Simulation summary

Within binary-encounter-Bethe (BEB) theory on G0W0 levels//ωB97X-D3(BJ), gaseous Al(SH)2 (name: bis(sulfanyl)aluminium) (remark: this method missed its lab check) is found to have a total electron-impact ionization cross section at the peak of 12.2 Å². Within binary-encounter-Bethe (BEB) theory on Hartree-Fock orbitals with an ωB97M-V threshold, gaseous ScEt2(NH2) (name: amidodiethylscandium) (remark: not checked against measurements) is found to have a total electron-impact ionization cross section at the peak of 17.9 Å² and a peak position of the electron-impact ionization cross section of 72 eV. gaseous Si(OH)3(OMe) (name: trihydroxy(methoxy)silane) was studied in binary-encounter-Bethe (BEB) theory on Hartree-Fock orbitals with an ωB97M-V threshold (remark: this method missed its lab check), where its total electron-impact ionization cross section at the peak equals 11.5 Å². Within binary-encounter-Bethe (BEB) theory on G0W0 levels//ωB97X-D3(BJ), gaseous ScH2 (name: scandium dihydride) (remark: not checked against measurements) is found to have a total electron-impact ionization cross section at the peak of 6.08 Å² and a peak position of the electron-impact ionization cross section of 55 eV. Within binary-encounter-Bethe (BEB) theory on G0W0 levels//ωB97X-D3(BJ), gaseous SiMe2(SMe) (name: (methanethiolato)dimethylsilicon) (remark: this method missed its lab check) is found to have a total electron-impact ionization cross section at the peak of 17.7 Å². gaseous AlH2(NEt2) (name: (diethylamido)dihydridoaluminium) was studied in binary-encounter-Bethe (BEB) theory on G0W0 levels//ωB97X-D3(BJ) (remark: this method missed its lab check), where its total electron-impact ionization cross section at the peak equals 18.2 Å². Within binary-encounter-Bethe (BEB) theory on G0W0 levels//ωB97X-D3(BJ), gaseous ReO2(NH2) (name: amidodioxorhenium) (remark: not checked against measurements) is found to have a total electron-impact ionization cross section at the peak of 10.8 Å² and a peak position of the electron-impact ionization cross section of 84 eV. Within binary-encounter-Bethe (BEB) theory on G0W0 levels//ωB97X-D3(BJ), gaseous In(MeCp)Me (name: methyl(methylcyclopentadienyl)indium) (remark: this method missed its lab check) is found to have a total electron-impact ionization cross section at the peak of 23.8 Å². Within binary-encounter-Bethe (BEB) theory on G0W0 levels//ωB97X-D3(BJ), gaseous WCl5(NEt2) (name: pentachloro(diethylamido)tungsten) (remark: not checked against measurements) is found to have a total electron-impact ionization cross section at the peak of 36.6 Å² and a peak position of the electron-impact ionization cross section of 70 eV. gaseous GaHBr (name: bromohydridogallium) was studied in binary-encounter-Bethe (BEB) theory on G0W0 levels//ωB97X-D3(BJ) (remark: this method missed its lab check), where its total electron-impact ionization cross section at the peak equals 8.22 Å². Within binary-encounter-Bethe (BEB) theory on G0W0 levels//ωB97X-D3(BJ), gaseous HfH3 (name: hafnium trihydride) (remark: not checked against measurements) is found to have a total electron-impact ionization cross section at the peak of 7.15 Å² and a peak position of the electron-impact ionization cross section of 55 eV. Within binary-encounter-Bethe (BEB) theory on Hartree-Fock orbitals with an ωB97M-V threshold, gaseous GeF(OH)2 (name: fluorodihydroxogermanium) (remark: this method missed its lab check) is found to have a total electron-impact ionization cross section at the peak of 6.95 Å². gaseous AsO2Cl (name: chlorodioxoarsenic) was studied in binary-encounter-Bethe (BEB) theory on G0W0 levels//ωB97X-D3(BJ) (remark: this method missed its lab check), where its total electron-impact ionization cross section at the peak equals 9.08 Å². gaseous TiEt (name: ethyltitanium) was studied in binary-encounter-Bethe (BEB) theory on G0W0 levels//ωB97X-D3(BJ) (remark: not checked against measurements), where its total electron-impact ionization cross section at the peak equals 12.3 Å² and its peak position of the electron-impact ionization cross section equals 64 eV. gaseous Sb(SiMe3)3 (name: tris(trimethylsilyl)antimony) was studied in binary-encounter-Bethe (BEB) theory on G0W0 levels//ωB97X-D3(BJ) (remark: this method missed its lab check), where its total electron-impact ionization cross section at the peak equals 46.5 Å².